We ran r2SCAN on Pd3Hg (I4/mmm) and found that its bulk modulus B0 is 156 GPa.
When Mg2Zn3SeS4 (#119) is calculated with r2SCAN, the bulk modulus B0 is 67 GPa.
We ran r2SCAN on LaFeSi2 (#63) and found that its bulk modulus B0 is 96 GPa.
We ran PBEsol on Pd4Ge (P-1) and found that its bulk modulus B0 is 186 GPa.
We ran r2SCAN+rVV10 on LiNbF6 (lithium hexafluoroniobate) (#148) and found that its bulk modulus B0 is 21 GPa.
When TlNi3S3 (#148) is calculated with r2SCAN, the bulk modulus B0 is 55 GPa.
When MgZr2N (#166) is calculated with r2SCAN, the bulk modulus B0 is 97 GPa.
When ZnIn2O4 (zinc indate) (#91) is calculated with r2SCAN, the bulk modulus B0 is 164 GPa.
We ran r2SCAN+rVV10 on PdCd8Zn7Sn16Sb32 (#81) and found that its bulk modulus B0 is 48 GPa.
When Rb3Ge4 (#71) is calculated with r2SCAN, the bulk modulus B0 is 22 GPa.
We ran r2SCAN+rVV10 on Ca2PdZn2 (#71) and found that its bulk modulus B0 is 55 GPa.
We ran r2SCAN on TmRuZn (#74) and found that its bulk modulus B0 is 128 GPa.
When Rb3AgPb4 (#59) is calculated with r2SCAN, the bulk modulus B0 is 14 GPa.
When Rh7Ir3 (#12) is calculated with r2SCAN, the bulk modulus B0 is 312 GPa.
When LaCuIn4 (#63) is calculated with r2SCAN, the bulk modulus B0 is 64 GPa.
We ran r2SCAN on LaSbS3 (P212121) and found that its bulk modulus B0 is 39 GPa.